Relaxed structures from a DFT study of atomic Mo adsorbed on Si-terminated Mo3Si(110) precovered with 14.8 O per nm²

They can include metastable forms and reference structures, such as a clean host or a free molecule. Learned potentials proposed many of the starting structures, and made any amorphous part.

A slab (Mo49O20Si24), relaxed in rev-vdW-DF2 with the first 32 atoms held:
93
Lattice="11.9807 0 0 -3.9936 11.2955 0 0 0 22.5" pbc="T T F"
Si 5.99 0 6
Si 9.984 1.412 6
Si 1.997 2.824 6
Si 5.99 4.236 6
Si -1.997 5.648 6
Si 1.997 7.06 6
Si 5.99 8.472 6
Si -1.997 9.884 6
Mo 0.499 0.706 6.865
Mo 3.494 0.706 6.865
Mo -0.499 3.53 6.865
Mo 8.486 3.53 6.865
Mo 4.493 6.354 6.865
Mo 7.488 6.354 6.865
Mo 0.499 9.178 6.865
Mo 3.494 9.178 6.865
Mo 7.987 0.706 7.729
Mo 5.99 2.118 7.729
Mo 3.994 3.53 7.729
Mo 1.997 4.942 7.729
Mo 0 6.354 7.729
Mo -1.997 7.766 7.729
Mo 7.987 9.178 7.729
Mo 5.99 10.589 7.729
Mo 1.498 2.118 8.594
Mo 10.483 2.118 8.594
Mo 6.489 4.942 8.594
Mo 9.485 4.942 8.594
Mo 2.496 7.766 8.594
Mo 5.491 7.766 8.594
Mo -1.498 10.589 8.594
Mo 1.498 10.589 8.594
Si 0.003 0.015 9.449
Si 3.987 1.435 9.382
Si 7.96 2.827 9.435
Si 7.975 7.094 9.445
Si 0.044 4.21 9.458
Si 3.999 5.641 9.455
Si 0.034 8.424 9.472
Si 3.958 9.915 9.497
Mo 6.514 0.767 10.326
Mo 2.551 3.55 10.339
Mo -1.456 6.371 10.317
Mo 9.458 0.659 10.354
Mo 5.503 3.54 10.356
Mo 1.473 6.295 10.358
Mo -2.539 9.087 10.377
Mo 6.491 9.261 10.42
Mo 9.963 3.508 11.018
Mo 3.926 7.801 11.05
Mo -0.032 10.561 10.988
Mo 6.004 6.429 11.095
Mo 1.975 0.656 11.156
Mo 8.057 5.045 11.15
Mo 0.004 2.148 11.305
Mo 1.939 9.243 11.382
Mo 4.412 1.909 11.955
Mo 7.582 2.189 12.047
Mo 0.442 4.896 12.098
Mo 3.623 5.023 12.129
Mo -0.589 7.708 12.115
Mo 7.626 10.733 12.084
Mo 4.35 10.669 12.194
Mo 8.46 7.817 12.289
Si 6.136 4.361 12.734
Si 2.06 6.879 12.887
O 3.713 7.034 12.979
O 6.443 7.178 13.01
O 0.821 3.072 13.069
Si 6.041 8.788 13.07
O 2.429 10.423 13.107
O -2.539 11.193 13.102
O 11.191 1.198 13.157
Si 2.432 2.738 13.163
Si 9.952 4.843 13.224
O 8.598 5.797 13.161
O 1.197 8.195 13.242
Si -1.314 10.072 13.177
Si 9.863 2.153 13.288
O -0.772 5.905 13.499
O -1.908 8.536 13.519
Si 5.118 0.006 13.634
O 8.566 1.119 13.553
O 1.909 5.384 13.579
O 7.55 9.302 13.601
O 6.841 3.231 13.777
O 4.878 4.649 13.818
O 4.832 9.509 13.827
Mo 4.867 2.542 14.223
O 9.935 3.515 14.264
O -0.158 10.451 14.29
O 3.007 2.824 14.723
O 5.548 0.965 14.97

A slab (Mo49O20Si24), relaxed in rev-vdW-DF2 with the first 32 atoms held:
93
Lattice="11.9807 0 0 -3.9936 11.2955 0 0 0 22.5" pbc="T T F"
Si 5.99 0 6
Si 9.984 1.412 6
Si 1.997 2.824 6
Si 5.99 4.236 6
Si -1.997 5.648 6
Si 1.997 7.06 6
Si 5.99 8.472 6
Si -1.997 9.884 6
Mo 0.499 0.706 6.865
Mo 3.494 0.706 6.865
Mo -0.499 3.53 6.865
Mo 8.486 3.53 6.865
Mo 4.493 6.354 6.865
Mo 7.488 6.354 6.865
Mo 0.499 9.178 6.865
Mo 3.494 9.178 6.865
Mo 7.987 0.706 7.729
Mo 5.99 2.118 7.729
Mo 3.994 3.53 7.729
Mo 1.997 4.942 7.729
Mo 0 6.354 7.729
Mo -1.997 7.766 7.729
Mo 7.987 9.178 7.729
Mo 5.99 10.589 7.729
Mo 1.498 2.118 8.594
Mo 10.483 2.118 8.594
Mo 6.489 4.942 8.594
Mo 9.485 4.942 8.594
Mo 2.496 7.766 8.594
Mo 5.491 7.766 8.594
Mo -1.498 10.589 8.594
Mo 1.498 10.589 8.594
Si 3.96 1.444 9.432
Si 0.028 4.206 9.403
Si 4.006 5.64 9.425
Si 0.029 0.03 9.492
Si 7.947 2.823 9.463
Si 7.978 7.056 9.499
Si 0.017 8.437 9.465
Si 3.986 9.915 9.488
Mo 6.493 0.731 10.309
Mo 5.467 3.533 10.301
Mo 2.503 3.561 10.326
Mo 1.474 6.32 10.294
Mo -1.484 6.379 10.297
Mo 9.44 0.668 10.37
Mo -2.537 9.104 10.364
Mo 6.519 9.251 10.422
Mo 9.951 3.527 11.004
Mo 3.959 7.761 11.014
Mo -0.012 10.56 11.003
Mo 5.972 6.395 11.169
Mo 2.038 0.73 11.315
Mo -0.005 2.16 11.347
Mo 7.96 4.914 11.328
Mo 1.98 9.15 11.306
Mo 4.536 2.03 11.94
Mo 0.311 4.943 11.91
Mo 7.441 2.036 12.083
Mo 3.537 5.119 12.086
Mo -0.526 7.676 12.083
Mo 7.618 10.703 12.095
Mo 4.372 10.604 12.172
Mo 8.516 7.802 12.28
Si 6.069 8.684 13.016
O 11.238 1.189 13.142
O 2.825 1.775 13.101
O 0.606 3.253 13.085
O 7.24 3.881 13.084
Si 5.648 4.32 13.107
O 8.769 5.882 13.137
O 6.487 7.074 13.079
O 1.276 7.995 13.079
O 2.519 10.217 13.118
O -2.548 11.036 13.095
Si 9.895 2.167 13.24
Si 2.764 7.291 13.21
Si -1.214 10.06 13.228
Si 2.231 3.29 13.339
Si 10.052 4.849 13.265
Si 1.182 11.161 13.273
O -0.607 5.875 13.501
O -1.786 8.515 13.542
O 8.63 1.134 13.556
O 5.769 1.402 13.551
O 7.57 9.24 13.566
O 4.855 9.378 13.798
O 9.96 3.511 14.265
O -0.021 10.586 14.289
Mo 3.587 5.179 14.543
O 5.366 4.61 14.753
O 3.124 6.996 14.826
O 2.428 3.744 14.95

A slab (Mo49O20Si24), relaxed in rev-vdW-DF2 with the first 32 atoms held:
93
Lattice="11.9807 0 0 -3.9936 11.2955 0 0 0 22.5" pbc="T T F"
Si 5.99 0 6
Si 9.984 1.412 6
Si 1.997 2.824 6
Si 5.99 4.236 6
Si -1.997 5.648 6
Si 1.997 7.06 6
Si 5.99 8.472 6
Si -1.997 9.884 6
Mo 0.499 0.706 6.865
Mo 3.494 0.706 6.865
Mo -0.499 3.53 6.865
Mo 8.486 3.53 6.865
Mo 4.493 6.354 6.865
Mo 7.488 6.354 6.865
Mo 0.499 9.178 6.865
Mo 3.494 9.178 6.865
Mo 7.987 0.706 7.729
Mo 5.99 2.118 7.729
Mo 3.994 3.53 7.729
Mo 1.997 4.942 7.729
Mo 0 6.354 7.729
Mo -1.997 7.766 7.729
Mo 7.987 9.178 7.729
Mo 5.99 10.589 7.729
Mo 1.498 2.118 8.594
Mo 10.483 2.118 8.594
Mo 6.489 4.942 8.594
Mo 9.485 4.942 8.594
Mo 2.496 7.766 8.594
Mo 5.491 7.766 8.594
Mo -1.498 10.589 8.594
Mo 1.498 10.589 8.594
Si 11.962 0.006 9.414
Si 3.997 1.424 9.377
Si 7.952 2.834 9.437
Si 7.971 7.098 9.448
Si 0.034 4.215 9.461
Si 4.002 5.648 9.453
Si 0.035 8.42 9.474
Si 3.958 9.911 9.502
Mo 9.453 0.671 10.345
Mo 6.51 0.769 10.325
Mo 2.559 3.557 10.334
Mo -1.455 6.377 10.322
Mo 5.486 3.539 10.359
Mo 1.465 6.278 10.38
Mo -2.534 9.093 10.391
Mo 6.493 9.274 10.431
Mo 1.951 0.642 11.029
Mo 9.957 3.517 11.022
Mo -0.029 10.546 10.996
Mo 6.013 6.428 11.135
Mo 3.935 7.788 11.051
Mo 8.065 5.064 11.166
Mo 0.02 2.148 11.254
Mo 1.937 9.236 11.384
Mo 4.356 1.908 11.944
Mo 7.567 2.208 12.044
Mo 0.484 4.838 12.136
Mo 3.629 5.027 12.085
Mo -0.584 7.738 12.116
Mo 7.623 10.792 12.052
Mo 4.358 10.692 12.192
Mo 8.496 7.876 12.32
Si 6.077 4.351 12.736
Si 2.062 6.862 12.904
O 0.954 2.95 13.01
O 3.706 7.05 12.992
O 6.48 7.208 13.045
Si 6.063 8.812 13.054
O 2.469 10.426 13.088
O 11.16 1.198 13.155
Si 9.972 4.856 13.225
O 8.63 5.827 13.159
O 1.2 8.186 13.243
Si -1.245 10.232 13.214
Si 9.841 2.167 13.283
O 1.677 0.288 13.434
Si 2.244 1.979 13.402
O -0.743 5.9 13.509
O -1.889 8.707 13.507
Si 5.189 0.035 13.635
O 8.543 1.132 13.553
O 1.937 5.347 13.565
O 7.568 9.385 13.575
O 6.807 3.242 13.752
O 4.768 4.569 13.826
O 4.87 9.55 13.822
Mo 4.732 2.538 14.218
O 9.941 3.524 14.265
O -0.035 10.44 14.318
O 5.622 1.031 14.921
O 2.901 2.418 14.864

A slab (Mo49O20Si24), relaxed in rev-vdW-DF2 with the first 32 atoms held:
93
Lattice="11.9807 0 0 -3.9936 11.2955 0 0 0 22.5" pbc="T T F"
Si 5.99 0 6
Si 9.984 1.412 6
Si 1.997 2.824 6
Si 5.99 4.236 6
Si -1.997 5.648 6
Si 1.997 7.06 6
Si 5.99 8.472 6
Si -1.997 9.884 6
Mo 0.499 0.706 6.865
Mo 3.494 0.706 6.865
Mo -0.499 3.53 6.865
Mo 8.486 3.53 6.865
Mo 4.493 6.354 6.865
Mo 7.488 6.354 6.865
Mo 0.499 9.178 6.865
Mo 3.494 9.178 6.865
Mo 7.987 0.706 7.729
Mo 5.99 2.118 7.729
Mo 3.994 3.53 7.729
Mo 1.997 4.942 7.729
Mo 0 6.354 7.729
Mo -1.997 7.766 7.729
Mo 7.987 9.178 7.729
Mo 5.99 10.589 7.729
Mo 1.498 2.118 8.594
Mo 10.483 2.118 8.594
Mo 6.489 4.942 8.594
Mo 9.485 4.942 8.594
Mo 2.496 7.766 8.594
Mo 5.491 7.766 8.594
Mo -1.498 10.589 8.594
Mo 1.498 10.589 8.594
Si 4.029 1.391 9.424
Si -0.009 8.508 9.44
Si 3.999 9.921 9.408
Si 11.921 -0.001 9.463
Si 8.022 2.829 9.473
Si -0.015 4.223 9.471
Si 4.009 5.619 9.467
Si 8.004 7.044 9.504
Mo 6.526 0.744 10.336
Mo 2.493 3.527 10.292
Mo 5.449 3.507 10.293
Mo 1.505 6.292 10.323
Mo 6.541 9.171 10.305
Mo 9.45 0.672 10.396
Mo -2.527 9.141 10.358
Mo -1.419 6.446 10.46
Mo 1.966 0.685 11.014
Mo 4.025 7.776 11.001
Mo 7.904 4.94 11.129
Mo 2.024 9.157 11.078
Mo 10.015 3.633 11.204
Mo -0.001 2.058 11.322
Mo -0.006 10.662 11.293
Mo 5.954 6.327 11.364
Mo 4.393 2.143 12.01
Mo 4.504 10.363 12.05
Mo 7.451 2.339 12.074
Mo 0.678 4.836 12.068
Mo 3.384 4.886 12.066
Mo -0.238 7.968 12.127
Mo 7.466 10.444 12.137
Mo 8.367 7.772 12.155
Si 6.258 0.031 12.757
Si 9.757 1.491 12.786
O 4.713 0.376 13.137
O 0.724 3.001 13.112
Si -1.594 6.187 13.097
O 1.59 8.47 13.079
O -0.708 9.722 13.099
Si 2.038 1.998 13.249
O -1.34 4.493 13.203
O 5.053 5.357 13.2
Si 2.783 7.326 13.226
O 6.589 7.328 13.154
O 11.221 0.954 13.25
Si 5.242 8.267 13.32
Si -2.081 10.631 13.252
O 5.83 2.668 13.447
Si 6.218 4.266 13.388
O 3.257 3.103 13.492
O 2.142 5.813 13.513
O 5.885 9.794 13.535
O -3.285 9.528 13.582
Mo 8.693 4.191 13.652
O 8.915 6.261 13.798
O 3.403 10.762 13.752
O 8.742 2.133 13.941
O -0.492 7.05 13.909
O 1.987 0.673 14.273
O 4.005 7.762 14.308
O 7.164 4.447 14.73

A slab (Mo48O20Si24), relaxed in rev-vdW-DF2 with the first 32 atoms held:
92
Lattice="11.9807 0 0 -3.9936 11.2955 0 0 0 22.5" pbc="T T F"
Si 5.99 0 6
Si 9.984 1.412 6
Si 1.997 2.824 6
Si 5.99 4.236 6
Si -1.997 5.648 6
Si 1.997 7.06 6
Si 5.99 8.472 6
Si -1.997 9.884 6
Mo 0.499 0.706 6.865
Mo 3.494 0.706 6.865
Mo -0.499 3.53 6.865
Mo 8.486 3.53 6.865
Mo 4.493 6.354 6.865
Mo 7.488 6.354 6.865
Mo 0.499 9.178 6.865
Mo 3.494 9.178 6.865
Mo 7.987 0.706 7.729
Mo 5.99 2.118 7.729
Mo 3.994 3.53 7.729
Mo 1.997 4.942 7.729
Mo 0 6.354 7.729
Mo -1.997 7.766 7.729
Mo 7.987 9.178 7.729
Mo 5.99 10.589 7.729
Mo 1.498 2.118 8.594
Mo 10.483 2.118 8.594
Mo 6.489 4.942 8.594
Mo 9.485 4.942 8.594
Mo 2.496 7.766 8.594
Mo 5.491 7.766 8.594
Mo -1.498 10.589 8.594
Mo 1.498 10.589 8.594
Si 3.975 1.458 9.436
Si 0.049 4.2 9.44
Si 4.011 5.616 9.424
Si -0.037 8.461 9.446
Si 11.971 0.02 9.458
Si 7.924 2.833 9.48
Si 8.003 7.047 9.467
Si 3.988 9.884 9.457
Mo 6.512 0.693 10.322
Mo 1.455 6.305 10.284
Mo 9.438 0.67 10.356
Mo 5.438 3.487 10.415
Mo 2.536 3.577 10.408
Mo -1.459 6.375 10.35
Mo -2.535 9.095 10.369
Mo 6.522 9.254 10.424
Mo 9.982 3.525 11.019
Mo 3.987 7.741 11.023
Mo 1.978 0.653 11.116
Mo 6.04 6.391 11.081
Mo 1.944 9.103 11.105
Mo 0.047 10.635 11.05
Mo 0.004 2.143 11.304
Mo 8.042 4.92 11.336
Mo 0.456 4.938 12.032
Mo 4.405 1.881 12.113
Mo 7.411 1.972 12.138
Mo 3.554 5.29 12.096
Mo -0.434 7.717 12.109
Mo 7.615 10.714 12.108
Mo 4.381 10.733 12.169
Mo 8.526 7.824 12.302
Si 5.823 4.283 12.775
O 6.541 7.083 12.989
O 3.678 7.156 13.043
O 1.438 8.229 12.973
Si 6.06 8.678 12.961
O 11.197 1.166 13.113
O 0.653 3.052 13.054
Si 2.279 3.276 13.107
O 8.79 5.886 13.143
O -2.525 11.196 13.062
Si 9.897 2.188 13.242
O 7.317 3.824 13.228
Si -1.253 10.138 13.206
Si 10.103 4.885 13.273
Si 3.061 8.677 13.404
O 5.797 1.225 13.521
O 2.113 4.914 13.517
O -0.599 5.933 13.544
O -1.808 8.573 13.491
Si 1.252 10.933 13.463
O 8.671 1.097 13.582
O 7.503 9.274 13.614
O 3.28 2.213 13.778
O 4.685 4.729 13.798
O 4.743 9.205 13.836
O 2.541 10.107 14.143
O 10.011 3.527 14.262
O -0.122 10.572 14.349
